Measurements on ZnSiO3 (ilmenite, R-3) find a density of 5.253 g/cm³ (X-ray density, powder X-ray diffraction).
Task: estimate the r2SCAN meta-GGA result for clinopyroxene ZnSiO3.
Answer: ρ 4.24 g/cm³, energy above the lowest-energy combination of other phases 28 meV atom⁻¹ and cohesive energy of the solid 5.40 eV atom⁻¹

Q: What does optB86b-vdW give for orthorhombic BiSr2Ba2SbTe in P2_12_12_1?
A: The ρ is 5.64 g/cm³ and the energy above the lowest-energy combination of other phases is 9 meV atom⁻¹.

Experiment gives FeO (Fm-3m) a density of 5.74 g/cm³.
Task: estimate the r²SCAN+U result for monoclinic iron oxide (FeO) in P2.
Answer: ρ 5.79 g/cm³ and energy above the lowest-energy combination of other phases 19 meV atom⁻¹

Q: What does SCAN give for monoclinic sodium molybdenum nitride (Na3MoN3) in C2/m?
A: The ρ is 3.25 g/cm³.

Q: What does r2SCAN meta-GGA give for orthorhombic GaCr8Ge3C4 in Pmm2?
A: The ρ is 6.67 g/cm³, the energy above the lowest-energy combination of other phases is 1 meV atom⁻¹, the cohesive energy of the solid is 4.61 eV atom⁻¹ and the density of states at the Fermi energy is 0.42 per eV per atom.

Q: What does r²SCAN+rVV10 give for Ti2As in P63/mmc?
A: The ρ is 5.33 g/cm³, the cohesive energy of the solid is 4.73 eV atom⁻¹ and the density of states at the Fermi energy is 0.703 per eV per atom.

Task: estimate the r²SCAN+rVV10 result for AgCuPO4 in P21/c.
Answer: ρ 5.54 g/cm³ and cohesive energy of the solid 4.71 eV atom⁻¹

Q: What does HSE06 hybrid DFT give for orthorhombic lithium manganese fluoride (Li9MnF10) in Cmmm?
A: The ρ is 2.77 g/cm³ and the energy above the lowest-energy combination of other phases is 48 meV atom⁻¹.